Computed values

Within B2GP-PLYP-D3(BJ)//ωB97X-D3(BJ), the gas-phase dissociative ionization e⁻ + AlH(OMe)2 → Al(OMe)2 + H⁺ + 2 e⁻ (remark: not checked against measurements) is found to have a thermodynamic energy threshold E_thr at 0 K of 17.16 eV.
Within r2SCAN-D4/SMD//B3LYP-D4, aqueous-phase Si–O bond scission via O-attack of NH₂OH on the SiO₂ model cluster Si(OSiH₃)F₂-OSiH₃ (associative pathway, 3 additional explicit waters, etchant concentration 1 mol/L) (remark: this method missed its lab check) is found to have a largest free energy barrier at 25 °C measured from the reactants or any preceding on- or off-pathway minimum of 46.0 kJ/mol and a log10(k_Eyring/s⁻¹) per bond at 25 °C with 1 mol/L etchant of 4.7.
Within r2SCAN+rVV10, a surface Mo atom (bonded to 10 Mo, and to C and Al of the adsorbate; 0.2 Å above the adsorbate-free surface's top heavy atom) beside the adsorbed product of the step AlMe3 → AlMe2* + Me* on pristine molybdenum (110) substrate (adsorption density 0.89 nm⁻²) (remark: the product may have lower forms) is found to have a smallest bonded Mo–Mo distance of 2.73 Å, a largest bond length d(Mo–Mo) of 3.22 Å, a r(Mo_surf–C_ads) of 2.40 Å and a r(Mo_surf–Al_ads) of 2.77 Å.
Within ωB97M-V//ωB97X-D3(BJ), gaseous NiCl2 (name: nickel dichloride) (remark: a ground state's spin is unsure; spin-contaminated) is found to have a positive-ion energy change on relaxing from the neutral's geometry of -0.09 eV.
Ru(CO)₄ + HI → RuHI(CO)₄ (gas phase, oxidative addition) was studied in ωB97X-D3(BJ), where its entropy of reaction at 298 K and 1 bar equals -153.6 J/(mol K) and its ZPE contribution to the enthalpy of reaction equals 12.8 kJ/mol.
Zn/Hf co-substituted wurtzite Al₀.₇₅Sc₀.₂₅N with cation-site fractions of 8.33% Zn and 8.33% Hf (0 GPa, Al₂₈Sc₁₂Hf₄Zn₄N₄₈ quasirandom supercell, single configuration, one polar domain) was studied in LDA (remark: not checked against measurements), where its elastic constant C11 equals 298 GPa, its elastic constant C12 equals 156 GPa, its elastic constant C13 equals 141 GPa, its elastic constant C33 equals 186 GPa and its elastic constant C44 equals 93 GPa.
Within rev-vdW-DF2, volume diffusion of ruthenium in its own lattice (remark: the same calculation in r2SCAN missed its lab check) is found to have a migration barrier of the Ru vacancy of 2.32 eV and a migration barrier of the Ru self-interstitial of 0.18 eV.
Within transition-state theory on r2SCAN+rVV10, the reaction O-H* + Hf(OtBu)4 → O-Hf(OtBu)3* + tBuOH (Hf(OtBu)4 = tetrakis(tert-butoxo)hafnium) on amorphous MoO3 with 4.1 OH per nm² (a model of molybdenum's native oxide) (1.46 nm² cell, gas at 10 Pa) (remark: this method missed its lab check on sticking probabilities; an upper limit; no saddle was found; one patch of a glass that a learned potential made; with estimated vibrations) is found to have a log10 of the reaction probability per surface collision at 250 °C of 0.0.
the reaction TaNBr* → TaN* + Br* on N-terminated ε-TaN(10-11) was studied in harmonic transition-state theory on rev-vdW-DF2 (remark: this method missed its lab check on barriers), where its log10 of the forward rate constant in s⁻¹ at 200 °C equals 8.3, its log10 of the forward rate constant in s⁻¹ at 300 °C equals 9.0, its log10 of the forward rate constant in s⁻¹ at 400 °C equals 9.5 and its log10 kb (s⁻¹ per site, unit coverages) at 300 °C equals 9.6.
an isolated system of one neutral hafnium atom and one neutral lead atom (spin treatment: unrestricted, state: lowest found) was studied in scalar-relativistic r2SCAN, where its spin-squared expectation value ⟨S²⟩ at 1 Å equals 2.01, its spin-squared expectation value ⟨S²⟩ at 1.1 Å equals 2.01, its spin-squared expectation value ⟨S²⟩ at 1.2 Å equals 6.01, its spin-squared expectation value ⟨S²⟩ at 1.3 Å equals 2.01, its spin-squared expectation value ⟨S²⟩ at 1.4 Å equals 2.01 and its spin-squared expectation value ⟨S²⟩ at 1.5 Å equals 2.02.
Within optB88-vdW//r2SCAN+rVV10, dimethylbis(methylcyclopentadienyl)hafnium adsorbed on a full inhibitor layer of aniline (bound by aniline → C6H6N* + ½ H2; 2.0 per nm²) on clean (110) surface of tungsten (A = 1.48 nm² per cell) (remark: not checked against measurements) is found to have a molecular E_ads, negative for exothermic adsorption of -1.17 eV.
Within DD-RSH-CAM, Cr_Hf in ordered Hf₀.₅Zr₀.₅O₂ in P2₁, monoclinic (alloy with an ordered atomic arrangement) is found to have a minimum Cr–O interatomic distance in charge state -2 of 2.05 Å, an off-center distance of the Cr dopant, charge state -2 of 0.17 Å, a minimum Cr–O interatomic distance in charge state -3 of 2.05 Å and an off-center distance of the Cr dopant, charge state -3 of 0.17 Å.
Within r²SCAN, an In atom (neighbours O at 2.06, 2.16, 2.19, 2.27, 2.36 and 2.60 Å; nearest metal In at 3.40 Å; 4.03 Å from the defect) at an O vacancy (charge +1; the missing O was bonded to 1 In, 1 Ga and 2 Zn; nearest metals In at 1.8 Å, Zn at 2.2 Å, Zn at 2.6 Å, Ga at 3.0 Å and Ga at 3.6 Å) in a-In–Ga–Zn–O with cation ratio In:Ga:Zn = 3:1:2 (remark: a learned potential made the glass; this form is never the stable one in HSE06) is found to have a Ns↑ − Ns↓ in the atom's PAW sphere of 0.002 electrons, a spin-up minus spin-down p occupancy of the atom's PAW sphere of 0.000 electrons and a d spin density integrated over the atom's PAW sphere of 0.000 electrons.
the electron-impact fragmentation of SiCl₂BrI gas into the cation SiCl₂I⁺ and the atomic anion Br⁻ was studied in ωB97M-V//ωB97X-D3(BJ) (remark: not checked against measurements), where its thermodynamic energy threshold E_thr at 0 K equals 8.09 eV.
the gas-phase dissociative ionization e⁻ + TeMe(vinyl) → Te(vinyl) + CH3⁺ + 2 e⁻ was studied in ωB97M-V//ωB97X-D3(BJ) (remark: not checked against measurements), where its thermodynamic energy threshold E_thr at 0 K equals 11.93 eV.
Within PBEsol, tin-alloyed rutile TiO₂ containing 1 Sn in place of Ti per 8 formula units (film orientation (110), coherent with MoO₂ substrate, space group Cm (No. 8), ideal rutile basis with a ≤ b, single domain, temperature 0 K, constant strain) (remark: the same calculation in r2SCAN+rVV10 missed its lab check; the cell is polar, so this may be a frozen ferroelectric's response; undoped rutile TiO2 comes out much too soft) is found to have an effective out-of-plane k value over ±1 MV/cm of 89.8, a field-induced polarization perpendicular to the film at 1 MV/cm of 7.86 μC/cm² and an out-of-plane energy storage density at 1 MV/cm of 3.74 J/cm³.
Within PBE0-D3(BJ), the gas-phase reaction HfCl3(NCO) → HfCl3 + NCO is found to have a r(Hf-N), leaving ligand, reactant geometry of 1.988 Å, a total WMBO to the leaving ligand of 0.92, a relaxed force constant of the bond that breaks of 354 N/m, a Bader charge of the leaving ligand in the reactant of -0.64 e and a bond snapping energy (electronic, unrelaxed fragments) of 548 kJ/mol.
the reactant complex of the gas-phase reaction RuCp2 + Si(OH)4 → Ru(OSi(OH)3)Cp + CpH (singlet; second reactant: a molecular model of a silanol, in a model with no Si-H; surface modeled: silica) was studied in ωB97X-D3(BJ), where its Ru-C bond length (bond that breaks during the reaction) equals 2.16 Å, its Ru–C Mayer BO (bond cleaved in the reaction) equals 2.49, its H-O bond length (bond that breaks during the reaction) equals 0.97 Å, its H–O Mayer BO (bond cleaved in the reaction) equals 0.88, its d(Ru–O) for the bond formed by the reaction equals 3.61 Å and its bond order (Mayer) of the Ru–O bond formed on going from reactants to products equals 0.00.
Within RPBE + defect scattering theory, Geᵢ in NiSi₂ in Fm3̄m, cubic (remark: not checked against measurements; the real crystal may never be dilute in its defects) is found to have a Δρ0/c in the dilute limit of 9.42 μΩ cm per at.%.
Within optB88-vdW//rev-vdW-DF2, the decomposition of chemisorbed or physisorbed CH₃CH to surface-bound CH₂CH and H on Co/Si-terminated CoSi₂(110) (remark: the same calculation in rev-vdW-DF2 missed its lab check) is found to have an ETS − EIS, with the adsorbed reactant as initial state of 0.60 eV.
SiIOC(CH₃)(CHC(CH₃)(O))(ads) → SiOC(CH₃)(CHC(CH₃)(O))(ads) + I(ads) on NiSi(111) (Ni/Si-terminated) was studied in harmonic transition-state theory on rev-vdW-DF2 (remark: this method missed its lab check on barriers; the surface itself rearranges), where its log10 kb (s⁻¹ per site, unit coverages) at 300 °C equals 4.8.
The reaction [C2F3O2]* + Ru(EtCp)2 → EtCp* + [C2F3O2]Ru(EtCp) (Ru(EtCp)2 = bis(ethylcyclopentadienyl)ruthenium) at a full inhibitor layer of CF3COOH (bound by CF3COOH + NH2* → C2O2F3* + NH3; 3.4 per nm²) on amorphous Si₃N₄, surface groups: 4.3 NH₂/nm² + 4.3 NH/nm² (A = 1.16 nm² per cell) was studied in HSE06-D3(BJ)//r2SCAN+rVV10 (remark: not checked against measurements; a structure isn't fully relaxed; from a constrained structure, not a true saddle; its edge-sharing tetrahedra may be unusually reactive; one patch of a glass that a learned potential made; other bonds change too; the slab has a lower form), where its transition-state energy relative to the separated reactants equals 5.94 eV and its ETS − EIS, with the adsorbed state as initial state (IS) equals 6.52 eV.
Within DD-r2SCAN, Siᵢ in quartz (SiO₂) in P3₂21, trigonal (total magnetic moment 1 μB for q = +3 and 0 μB for q = +2) (remark: one charge is never the lowest (negative U); an unsure charge correction; such values missed their lab check) is found to have a full width at half maximum of the emission band at 0 K for electron capture at charge +3 of 0.68 eV and an emission linewidth at 0 K for hole capture by the +2 charge state of 0.69 eV.
Within r²SCAN, defect complex of an oxygen vacancy and an added hydrogen atom near the a-HfO₂/a-InGaZnO₄ heterointerface (1.9 angstroms inside the HfO₂ (amorphous) from interface 1) (remark: one site in one model; includes a wider rearrangement of the stack; a lower structure may be missing; the passivant doesn't stay bonded at the defect; binding against interstitial H probably comes from the glass's unlike sites, not an attraction; not checked against measurements) is found to have a H dissociation energy to interstitial H 5.6 Å into a-HfO₂, EF at mid-gap of a-InGaZnO₄ of 0.86 eV.
Within DD-RSH-CAM, Na_Ga in monoclinic Ga₂O₃ (Wyckoff letter i, multiplicity 4, bonded to 6 O, mean bond length 1.99 Å) is found to have a no-phonon line energy for electron trapping by the defect in charge state -1 of 2.93 eV, a Franck-Condon shift dFC for capture of an electron by a center of charge -1 of 1.46 eV, an average phonon energy for electron capture in charge state -1 of 53 meV, a lower bound on the Huang–Rhys factor S for electron capture in charge state -1 of 27.6, a classical electron capture barrier ΔEb (initial charge -1) of 0.37 eV and a peak photon energy emitted if electron capture by the -1 charge state is radiative of 1.48 eV.
Within CCSD(T)//ωB97X-D3(BJ), the gas-phase dissociative electron attachment e⁻ + ZnEtCl → ZnCl + C2H5⁻ (remark: not checked against measurements) is found to have a thermodynamic energy threshold E_thr at 0 K of 3.32 eV.
Within r²SCAN, the Hᵢ-Si_Al complex in sapphire (Al₂O₃) (charge 0, C1 symmetry, atom: the defect's H, with 1 Si as neighbours) (remark: the structure may be metastable in r2SCAN) is found to have an on-site force constant along the stiffest axis (all other atoms fixed) of 27.6 eV/Å², a self-force constant along the middle principal axis with the rest of the lattice frozen of 4.68 eV/Å², a self-force constant along the softest principal axis with the rest of the lattice frozen of 4.43 eV/Å² and a harmonic ZPE(H) − ZPE(D) of 87 meV.
Within r²SCAN, the Ta_Mo substitutional defect at the (112) symmetric [11̄0]-tilt grain boundary in C11b MoSi₂ (preferred segregation site, areal solute density 1/0.82 nm⁻²) is found to have a nearest Si neighbour distance from the Ta solute of 2.60 Å, a nearest Mo neighbour distance from the Ta solute of 3.38 Å, a net atomic charge of the Ta solute (Bader) of 1.02 e and a Voronoi cell volume of the Ta solute of 15.9 Å3.
hydrogen interstitial in low-density a-InGaZnO₄ with a density of 5.24 g cm⁻³ (Fermi energy at EC, chemical potential set by ½H₂) was studied in HSE06 (remark: a learned potential made the glass; not checked against measurements), where its standard deviation of the site-dependent formation energy for the charge state q = +1 equals 0.24 eV and its formation energy standard deviation across sites (charge -1, -1 state restricted to the hydride) equals 0.29 eV.
CH₂CHCH₂* -> CH₂CCH₂* + H* on IrSi(011) with Si termination, in the b < a < c setting was studied in RPBE//rev-vdW-DF2 (remark: not checked against measurements), where its energy change of the surface reaction, each species adsorbed on its own equals 0.76 eV.
Within PBE0-D3(BJ), gaseous W(O)H4 is found to have a permanent dipole moment of 1.77 D, a highest occupied molecular orbital (HOMO) energy of -8.43 eV, a calculated ΔE_HOMO-LUMO of 5.17 eV, a ZPVE of 84.7 kJ/mol, an entropy at 298 K and standard pressure of 281 J/(mol K) and a harmonic wavenumber of the strongest infrared band of 1884 cm-1.
Within ωB97X-D3(BJ), gaseous GeMe3(CF3) (name: trimethyl(trifluoromethyl)germane) is found to have a Hirshfeld charge of the germanium atom of 0.39 e, a charge per CH3 ligand (Hirshfeld) of -0.07 e and a Hirshfeld charge of the trifluoromethyl group of -0.20 e.